## Ba4Cu3Ag3 (P2/m), 1 + 1 superlattice
PET-OMat-S (machine-learned potential) results
formation energy: -0.1 eV/atom

## PdRhLaSbAs (P4/nmm)
PBEsol results
formation energy: -1.0 eV/atom

## LaRu2AsSi (I4mm)
r2SCAN+rVV10 results
formation energy: -0.9 eV/atom

## HfZrAg2Sn4 (P4mm)
optB88-vdW results
remark: doubtful: it includes the strain energy of another functional's geometry
formation energy: -0.2 eV/atom